Calculated properties

C14 HfAl2 (space group P6_3/mmc, #194), (0001) plane strained biaxially by +2%
functional: PBEsol
remark: doubtful: the average over energy may be far from the value at the Fermi level itself, and can even change the other way
DOS near EF (about ±0.4 eV): 0.394 states/eV per atom

hexagonal Y5Sb3 (space group P6_3/mcm, #193)
functional: LDA
DOS near EF (about ±0.4 eV): 0.768 states/eV per atom

NbVN2 (space group P-62m)
functional: LDA
DOS near EF (about ±0.4 eV): 0.183 states/eV per atom

Ti2TaMoSe8 (space group Pmm2), -2.4% biaxial strain in the (010) plane
functional: rev-vdW-DF2
DOS near EF (about ±0.4 eV): 0.526 states/eV per atom
total energy per atom referenced to zero strain: 14.39 meV/atom
half-trace of the in-plane stress tensor (compression negative): -4.480 GPa

CoPt3Si8 (space group Cmmm)
functional: r2SCAN
DOS near EF (about ±0.4 eV): 0.165 states/eV per atom

Ti3V2Ge3 (space group P63/mcm)
functional: PBE
DOS near EF (about ±0.4 eV): 0.764 states/eV per atom

trigonal TiPt4Te6Se4 (space group P3m1, #156)
functional: LDA
DOS near EF (about ±0.4 eV): 0.391 states/eV per atom

orthorhombic MgFeO2 (space group Pmmm, #47), (001) plane strained biaxially by -0.5%
functional: LDA
remark: doubtful
DOS near EF (about ±0.4 eV): 0.692 states/eV per atom

Hf2VN3 (space group P-3m1), -2.4% biaxial strain in the (11-20) plane
functional: LAK
DOS near EF (about ±0.4 eV): 0.388 states/eV per atom

NbWO5 (space group Amm2)
functional: PBE
remark: doubtful
DOS near EF (about ±0.4 eV): 0.351 states/eV per atom

cubic GeSe (germanium monoselenide) (space group F-43m, #216)
functional: LDA
DOS near EF (about ±0.4 eV): 0.267 states/eV per atom

Fe6PtPd5 (space group P4/mmm)
functional: r2SCAN
DOS near EF (about ±0.4 eV): 0.638 states/eV per atom
spin polarization near the Fermi level: -59.55 %
maximum site-projected spin moment: 3.231 μB

orthorhombic Ti2TaRu3 (space group Cmmm, #65), shear strain of +2.25% between the [001] and [100] directions
functional: PBEsol
remark: doubtful
DOS near EF (about ±0.4 eV): 0.578 states/eV per atom

tetragonal Pd3Sb (space group I-4, #82)
functional: r2SCAN
DOS near EF (about ±0.4 eV): 0.361 states/eV per atom

cubic AgIn5S8 (space group F-43m, #216)
functional: PW91
remark: doubtful
DOS near EF (about ±0.4 eV): 0.050 states/eV per atom

Pb3Ge5 (space group Pm)
functional: PBE
DOS near EF (about ±0.4 eV): 0.213 states/eV per atom
Hill-averaged shear modulus GH: 20.61 GPa
E_Hill: 52.70 GPa
Voigt-Reuss-Hill Poisson ratio ν_VRH: 0.278
longitudinal wave speed cL in a polycrystal: 3.197 km s⁻¹
vt (polycrystal): 1.772 km s⁻¹

monoclinic Mn5C2 (space group C2/c, #15), (001) plane strained biaxially by -1.5%
functional: PBEsol
DOS near EF (about ±0.4 eV): 1.115 states/eV per atom
total energy per atom referenced to zero strain: 7.746 meV/atom
half-trace of the in-plane stress tensor (compression negative): -8.597 GPa

orthorhombic Ta2Mo2Ge3Si5 (space group Amm2, #38)
functional: PBE
DOS near EF (about ±0.4 eV): 0.290 states/eV per atom

NbWCo4 (space group P-6m2), +3.6% shear strain between [0001] and [1-100]
functional: PBEsol
DOS near EF (about ±0.4 eV): 1.478 states/eV per atom
total energy per atom referenced to zero strain: 4.594 meV/atom
σ_shear: 3.415 GPa

trigonal Cr2WHfN4 (space group P3m1, #156), -3% equibiaxial strain in (0001), other strain components zero
functional: PBEsol
remark: doubtful
DOS near EF (about ±0.4 eV): 0.459 states/eV per atom
total energy per atom referenced to zero strain: 44.42 meV/atom
half-trace of the in-plane stress tensor (compression negative): -26.78 GPa

monoclinic CdMn5Te6 (space group C2/m, #12)
functional: LAK
DOS near EF (about ±0.4 eV): 0.430 states/eV per atom
spin polarization near the Fermi level: 8.31 %
maximum site-projected spin moment: 4.262 μB

orthorhombic NbW2MoSe8 (space group Imm2, #44), at a pressure of 4.5 GPa
functional: GFN1-xTB (tight binding)
DOS near EF (about ±0.4 eV): 0.317 states/eV per atom

monoclinic Ru4PtCu4Al3 (space group Cm, #8), (001) plane strained biaxially by -2%
functional: PBE
DOS near EF (about ±0.4 eV): 0.799 states/eV per atom
spin polarization near the Fermi level: -2.49 %
maximum site-projected spin moment: 0.244 μB
total energy per atom referenced to zero strain: 9.008 meV/atom
half-trace of the in-plane stress tensor (compression negative): -5.569 GPa

monoclinic VTaNbC3 (space group C2/m, #12), 56% unlike-species pairs, C2/m ordering
functional: r2SCAN
DOS near EF (about ±0.4 eV): 0.417 states/eV per atom
configurational energy relative to the ordered C2/m structure containing 67% unlike pairs: 1.339 meV/atom

orthorhombic MnWO4 (manganese(II) tungstate) (space group Cmmm, #65), treated as non-magnetic
functional: WC
DOS near EF (about ±0.4 eV): 0.766 states/eV per atom

monoclinic InGaTeSe (space group P2/m, #10)
functional: PBE
DOS near EF (about ±0.4 eV): 0.391 states/eV per atom

tetragonal Mo5Ge3 (space group I4/mcm, #140)
functional: PW91
remark: doubtful: the average over energy may be far from the value at the Fermi level itself, and can even change the other way
DOS near EF (about ±0.4 eV): 0.681 states/eV per atom

trigonal Zr2WMo3N6 (space group P3m1, #156), (11-20) plane strained biaxially by -1%
functional: PBEsol
DOS near EF (about ±0.4 eV): 0.372 states/eV per atom
total energy per atom referenced to zero strain: 4.704 meV/atom
half-trace of the in-plane stress tensor (compression negative): -7.063 GPa

monoclinic RhPtCo3Al10 (space group Pm, #6), (001) plane strained biaxially by +1.5%
functional: PBEsol
DOS near EF (about ±0.4 eV): 0.429 states/eV per atom
total energy per atom referenced to zero strain: 5.068 meV/atom
half-trace of the in-plane stress tensor (compression negative): 3.394 GPa

YNiPdAl3 (space group P63/mmc)
functional: LAK
DOS near EF (about ±0.4 eV): 0.431 states/eV per atom

hexagonal Pd2Na (space group P6_3/mmc, #194), (0001) plane strained biaxially by +1.2%
functional: PBE
DOS near EF (about ±0.4 eV): 0.649 states/eV per atom
total energy per atom referenced to zero strain: 2.426 meV/atom
half-trace of the in-plane stress tensor (compression negative): 1.885 GPa

WMo2N3 (space group C2/m), C2/m order with 50% unlike pairs
functional: r2SCAN
DOS near EF (about ±0.4 eV): 0.443 states/eV per atom